Computed values

With PET-MAD-S 1.6 (machine-learned potential), we obtain for NbMoAs₂ (space group P2₁/m) an incompressibility of 142 GPa.

Calculations on Hf₂ZrS₆ (space group C2/m) with PET-OMAD-S+D3(BJ) (machine-learned potential) yield an incompressibility of 49 GPa.

With MACE-MPA-0 (machine-learned potential), we obtain for Sc₄C₃N (space group Pm3̄m) an incompressibility of 155 GPa.

With DFT-PBE, we obtain for rock-salt HfN (space group Fm-3m) an incompressibility of 273 GPa. Experimentally, it has a bulk modulus of 306 GPa (rock salt, from single-crystal elastic constants).

Calculations on FeNi2 (space group I4/mmm) with EAM (force field) yield an incompressibility of 153 GPa.

With DFT-PBEsol, we obtain for Ge₂NPO (space group Cc) an incompressibility of 48 GPa.

Calculations on CsErSe4 (space group P4/nbm) with MACE-MPA-0 (machine-learned potential) (remark: not the ground state) yield an incompressibility of 38 GPa.

With PET-OMat-S (machine-learned potential), we obtain for Au₄Ag (space group R3̄m) an incompressibility of 124 GPa.